DFT results

1. Al7ScN8 in Cm, monoclinic, palladium on the aluminum site (Pd_Al), an ordered alloy, on the 2a site with 4 N neighbours at a mean 1.91 Å: DD-RSH-CAM nearest-neighbour Pd–N distance, charge state -1 2.13 Å, palladium displacement from the lattice site in the -1 charge state 0.11 Å, nearest-neighbour Pd–N distance, charge state -2 2.19 Å, palladium displacement from the lattice site in the -2 charge state 0.19 Å, nearest-neighbour Pd–N distance, charge state -3 2.21 Å, palladium displacement from the lattice site in the -3 charge state 0.44 Å